Computed values

β-Si3N4 (P63/m), O on N's site next to a vacancy of N, charge +1, spin 1/2, on the N site with 3 Si at a mean 1.73 Å and the N site with 3 Si at a mean 1.74 Å, about Cs symmetry, nucleus: Si with 2 N at 1.76 Å, with the most spin | HSE (remark: this charge is never the stable one; the isotropic part lacks core polarization) | ²⁹Si a_iso 64.4 MHz | ²⁹Si dipolar hyperfine coupling T (A∥ = a_iso + 2T) -31.7 MHz
gas-phase reaction SiMe(OMe)3 + H2O → Si(OH)(OMe)3 + CH4 | transition-state theory on PBE0-D3(BJ) (remark: not checked against measurements; the barrier from the reactants' complex may be much higher) | log10 of the pseudo-first-order rate coefficient (s⁻¹) at 200 °C under 100 Pa of the co-reactant -16.6 | log10 of the pseudo-first-order rate coefficient (s⁻¹) at 300 °C under 100 Pa of the co-reactant -13.5 | log10 of the pseudo-first-order rate coefficient (s⁻¹) at 400 °C under 100 Pa of the co-reactant -11.2
gaseous TaF2(OH), name: difluoro(hydroxo)tantalum | ωB97M-V//ωB97X-D3(BJ) (remark: not checked against measurements; spin-contaminated) | anion VDE 1.00 eV
gas-phase dissociation GeCl3(SMe) → GeCl2(SMe) + Cl | r2SCAN-D4//ωB97X-D3(BJ) (remark: not checked against measurements) | D_0 3.68 eV
gaseous V(O)Me3, name: trimethyloxovanadium | ωB97M-V//ωB97X-D3(BJ) (remark: not checked against measurements) | vertical ionization energy 10.27 eV | IE_ad (rearranged cation structure) 7.36 eV | EA_v 1.07 eV | EA_adiab 1.65 eV
bare RuAl (110) substrate, C atom (bonded to 3 H and B, and to Ru of the surface; one of 2 alike) of intact adsorbed BMe3, adsorbed at an areal density of 1.00/nm² | r2SCAN+rVV10 | distance from C to its nearest bonded H neighbour 1.09 Å | length of the longest carbon–hydrogen bond 1.17 Å | carbon–boron bond length 1.61 Å | C–Ru bond length to the surface 2.40 Å | vertical position with respect to the top non-H surface atom prior to adsorption 2.5 Å
charge-compensated Cr-doped tetragonal Hf₀.₅Zr₀.₅O₂ (P42/nmc) with Cr on 6.25% of cation sites and vacancies on 1.56% of O sites, zero pressure, one Hf₁₅Zr₁₅Cr₂O₆₃ SQS | HSE (remark: the same calculation in r2SCAN+rVV10 missed its lab check; the tetragonal cell is distorted, and is tetragonal only on average) | mean static k value at fixed strain 33.5 | lowest principal static dielectric constant at constant strain 19.4 | intermediate principal clamped static permittivity ε^S 36.7 | largest principal static relative permittivity ε^S 44.4
single gas-phase pair of neutral Te and Ba atoms, lowest electronic state found, relative to the separated-atom limit | scalar-relativistic r2SCAN (remark: not checked against measurements) | E_int at R = 0.35 Å 10307.0 eV | E_int at R = 0.4 Å 7185.9 eV | E_int at R = 0.45 Å 5147.1 eV | E_int at R = 0.5 Å 3774.7 eV | E_int at R = 0.6 Å 2079.8 eV | E_int at R = 0.7 Å 1252.4 eV
IGZO (InGaZnO₄) (P2/m), complex of Al incorporated on the Zn sublattice and Li incorporated on the Zn sublattice, row-ordered Ga/Zn, charge state 0 | r²SCAN (remark: such values missed their lab check, which had only other elements) | gallium 2p initial-state chemical shift in binding energy, referenced to the perfect lattice and averaged over the 2 atoms in the lower-valued of 2 distinct sets lying 2.8 Å from the centre of the defect -0.01 eV | gallium 2p initial-state chemical shift in binding energy, referenced to the perfect lattice and averaged over the 2 atoms in the higher-valued of 2 distinct sets lying 2.8 Å from the centre of the defect 0.19 eV | initial-state Zn 2p core-level binding-energy shift relative to the perfect crystal, averaged over 2 atoms 3.6 Å from the defect center -0.04 eV | Zn 2p binding energy shift relative to defect-free bulk in the initial-state approximation (single atom 4.9 Å from the defect centre) 0.17 eV
amorphous SiO2 with 4.1 OH per nm², reaction O-H* + SiHCl3 → O-SiCl3* + H2 (first ligand exchange), 1.45 nm² cell | transition-state theory on rev-vdW-DF2//r2SCAN+rVV10 (remark: r2SCAN+rVV10 missed its lab check on barriers; one patch of a glass that a learned potential made) | log10 of the rate constant (s⁻¹) for reaction from the adsorbed state at 300 °C 1.1 | log10 of the rate constant (s⁻¹) for reaction from the adsorbed state at 400 °C 2.6
bare Ru(0001), Cl atom (bonded to Hf, and to 2 Ru of the surface; one of 2 alike) of intact adsorbed HfCp2Cl2, coverage 0.99 per nm² | PBEsol ΔSCF on r2SCAN+rVV10 geometries (remark: its lab check passed, but had no case like this; at best metastable, as a reacted form is lower) | Cl 2p3/2 core-level binding energy (CLBE, Fermi-level reference, aligned to one measured peak) 199.29 eV
bare Cu(111), reaction Ru(dmbd)(CO)3 → Ru(dmbd)(CO)2* + CO* (Ru(dmbd)(CO)3 = tricarbonyl(2,3-dimethylbutadiene)ruthenium) at a full inhibitor layer of ethanol (bound by EtOH → C2H5O* + ½ H2; 4.7 per nm²), less one molecule per cell,, 1.48 nm² cell | r2SCAN+rVV10 (remark: not checked against measurements; an unconfirmed saddle; the inhibitors move aside, over an unknown barrier; the top may be a constrained point on the way into the layer) | ΔE‡ relative to the separated reactants -0.24 eV | ΔE‡ (from the adsorbed state) 0.49 eV
C (Fd-3m), Ag on C's site, neutral, 3 unpaired electrons, 1e20 defects/cm³ | r2SCAN + T-matrix and Boltzmann transport (remark: this method missed its lab check; leaves out scattering by the defect's spin or reorientation) | average mass-only phonon-defect scattering rate at 4 THz 4.7 ns⁻¹ | average mass-only phonon-defect scattering rate at 6 THz 68 ns⁻¹ | average mass-only phonon-defect scattering rate at 8 THz 880 ns⁻¹ | average mass-only phonon-defect scattering rate at 12 THz 120 ns⁻¹ | average mass-only phonon-defect scattering rate at 16 THz 62 ns⁻¹ | average mass-only phonon-defect scattering rate at 24 THz 76 ns⁻¹
reaction CH3NH* → CH3* + NH* on Si/Ti-terminated C54-TiSi2(131) (axes a < b < c) | rev-vdW-DF2 (remark: not checked against measurements) | reaction energy E_rxn, non-interacting separate adsorbates -0.89 eV
electron-attachment-induced cleavage of vapor-phase WOBr₃ into neutral WBr₃ and the atomic oxygen anion | CCSD(T)//ωB97X-D3(BJ) (remark: not checked against measurements; some of this molecule's thresholds have a large triples correction) | thermochemical threshold at 0 K 5.71 eV
N dopant at the O site of amorphous In-Zn-O with cation ratio In:Zn = 2:1, charge -1, as a nitride ion, with N bonded to Zn at 1.90 Å, Zn at 1.99 Å, In at 2.09 Å, In at 2.37 Å | r²SCAN (remark: a learned potential made the glass; in a larger cell the conduction band may take its electrons) | wavenumber of the highest harmonic normal mode of the defect in a frozen host 667 cm⁻¹ | Bader charge q_Bader of that N -1.50 e
anatase cell of 8 TiO₂ units with 1 of its titanium atoms replaced by tin, pseudomorphic (001) layer, equibiaxial strain 0%, crystal symmetry P-42m | r2SCAN+rVV10 (remark: not checked against measurements) | normalised weight w_O at the valence band edge 0.97 | proportion of the conduction band edge derived from titanium states 0.98
clean (100) surface of silicon with p(2×2) ordering of buckled dimers, Cl atom (in Cl4Ta; bonded to Ta; one of 3 alike) of reacted TaCl5 (split into Cl4Ta (on Si) and Cl (on Si)), adsorbed at an areal density of 0.85/nm² | HSE06 ΔSCF on r2SCAN+rVV10 geometries (remark: not checked against measurements; other products may be lower; less sure, as electrons probably drifted into a level that the hole pulls down) | Cl 2p3/2 binding energy shift relative to the average over inequivalent Cl atoms bonded to Ta in gas-phase TaCl₅ -1.78 eV
gas-phase dissociative electron attachment e⁻ + GeH2Et → GeH2⁻ + C2H5 | r2SCAN-D4//ωB97X-D3(BJ) (remark: not checked against measurements) | thermochemical threshold at 0 K 0.71 eV
hydrogenated amorphous silicon-carbon alloy (a-SiC:H) with 42 at.% H (model composition Si₄₀C₄₄H₆₀), reaction Si-H + HCl → Si-Cl + H2 of one molecule with one Si-H bond, one typical 1.48 Å bond, first coordination shell of the target Si: 1 × H at 1.48 Å and 3 × C at 1.85, 1.87, 1.89 Å, leaving H 1-fold coordinated by Si | r2SCAN+rVV10 (remark: this method missed its lab check on reaction energies; the glass is a bond-switching model) | Gibbs energy of reaction Δ_rG (25 °C, by-product as a free gas, all partial pressures 1 bar) -0.52 eV | Gibbs energy of reaction Δ_rG (400 °C, by-product as a free gas, all partial pressures 1 bar) -0.42 eV | Gibbs energy of reaction Δ_rG (900 °C, by-product as a free gas, all partial pressures 1 bar) -0.31 eV
an isolated pair of neutral Mn and Y atoms, lowest electronic state found, the interaction energy over the bare nuclei's repulsion | scalar-relativistic r2SCAN (remark: not checked against measurements) | screening function of the repulsive pair potential at 0.6 Å 0.0387 | screening function of the repulsive pair potential at 0.7 Å 0.0263 | screening function of the repulsive pair potential at 0.8 Å 0.0171 | screening function of the repulsive pair potential at 0.9 Å 0.0111 | screening function of the repulsive pair potential at 1 Å 0.00730 | screening function of the repulsive pair potential at 1.1 Å 0.00483
aqueous species Si(C₃H₂O₄)₂(OH)(H₂O)⁻, octahedral, singlet, ligand bound by 4 carboxyl O; ligand, in any protonation state: malonate | ωB97M-V/SMD//B3LYP-D4 with no outer waters | IAO partial charge of Si 1.83 e | mean intrinsic atomic orbital charge per malonate ligand -1.26 e | sum of IAO atomic charges over the OH ligand -0.54 e | IAO charge on the water ligand 0.24 e | IAO charge on the most positive H 0.450 e
non-crystalline In–Ga–Zn oxide with [In]:[Ga]:[Zn] = 1:2:1, H atom (neighbours Ga at 1.61 Å (which has 3 O); nearest O at 2.55 and 2.64 Å) at an O vacancy holding one H (charge 0; as H on metal; the missing O was bonded to 1 In and 2 Ga; nearest metals Ga at 1.9 Å, In at 2.6 Å, Ga at 2.7 Å, In at 3.0 Å and In at 3.6 Å) | LAK on r2SCAN geometries (remark: not checked against measurements; a learned potential made the glass; this form is never the stable one in HSE06) | isotropic hyperfine constant A_iso of ¹H 27.8 MHz | principal value of A(¹H) with the smallest magnitude 22.6 MHz | second-strongest principal hyperfine coupling to the hydrogen-1 nucleus 22.8 MHz | A_max(¹H) (hyperfine principal value of largest magnitude) 38.1 MHz
MgO in the rock-salt structure with Be occupying 6 of the 16 Mg sites in the cell, single SQS, relaxed to zero stress | GGA-PBEsol (remark: not checked against measurements; the rock-salt cell is probably only metastable; the rock-salt cell is far from its ideal form) | E − [0.625 E(rs-MgO) + 0.375 E(wz-BeO)] 396.8 meV per formula unit
gas-phase reaction Sn(NMe2)3(OH) → Sn(NMe2)2(OH) + NMe2 | a collision-limit estimate on ωB97M(2)//PBE0-D3(BJ) (remark: not checked against measurements) | upper-limit estimate of log10(k_∞ / s⁻¹) at T = 200 °C -7.0 | upper-limit estimate of log10(k_∞ / s⁻¹) at T = 300 °C -2.2 | upper-limit estimate of log10(k_∞ / s⁻¹) at T = 400 °C 1.1
NH₃(ads) on CoSi₂(110), mixed Co–Si termination, A = 1.21 nm² | optB88-vdW//rev-vdW-DF2 (remark: not checked against measurements; at best metastable in rev-vdW-DF2; the program warned about an electronic state) | average adsorption energy per adsorbate at a coverage of 6.6 nm⁻² (negative if bound) -0.41 eV
the aqueous cleavage of the Si-N bond of Si(NH2)3-N(SiH3)2 (a cluster model of silicon nitride) by HF with HCl, 3 further explicit waters, etchant at 1 mol/L, its parts already together, associative path | LC-ωPBE-D3(BJ)/SMD//B3LYP-D4 (remark: this method missed its lab check; probably overstates the barrier, as another protonated group would leave first; ωB97M-V's Si-N barriers are far below those from measured etch rates) | ΔG‡ at 25 °C (maximum rise in G from the reactants or any prior minimum) 79.0 kJ/mol | decadic logarithm of the Eyring–Polanyi rate per bond in s⁻¹ at 25 °C with the pre-formed etchant complex at 1 mol dm⁻³ -1.0
4H-silicon carbide (P6₃mc), complex of Sc incorporated on the Si sublattice and interstitial C, 4H, q = -1, Cs symmetry | HSE06 at r2SCAN's lattice | C–C bond length at the defect 1.350 Å
an isolated pair of neutral Pt atoms, lowest electronic state found, spin-unrestricted | scalar-relativistic r2SCAN | expectation value of the S² operator with the atoms 0.45 Å apart 2.01 | expectation value of the S² operator with the atoms 0.5 Å apart 0.00 | expectation value of the S² operator with the atoms 0.6 Å apart 0.77 | expectation value of the S² operator with the atoms 0.7 Å apart 0.88 | expectation value of the S² operator with the atoms 0.8 Å apart 2.01 | expectation value of the S² operator with the atoms 0.9 Å apart 2.01
interstitial hydrogen in amorphous gallium zinc oxide (Ga:Zn = 5:1), hydroxyl on Ga and Zn (O–metal distances 1.88 and 2.20 Å in that order), charge -1, closest O to H outside the hydroxyl at 2.08 Å | r²SCAN (remark: a learned potential made the glass; this method's wavenumbers just missed their lab check) | harmonic O–H stretch wavenumber 3751 cm⁻¹ | length of the O–H bond 0.964 Å | Bader charge of the hydrogen atom 0.59 e
gas-phase dissociative ionization e⁻ + Ga(CH2SiMe3)Cl2 → GaCl2 + CH2SiMe3⁺ (rearranged) + 2 e⁻ | PBE0-D3(BJ)//ωB97X-D3(BJ) (remark: not checked against measurements) | thermochemical threshold at 0 K 9.59 eV
gaseous Zr(nPr)(OMe)3 | PBE0-D3(BJ) | dipole moment 1.96 D | E_HOMO -6.43 eV | theoretical HOMO-LUMO energy gap 6.08 eV | E_ZPVE 566.8 kJ/mol | standard entropy S° at 298 K 570 J/(mol K) | harmonic frequency of the strongest IR band 1209 cm⁻¹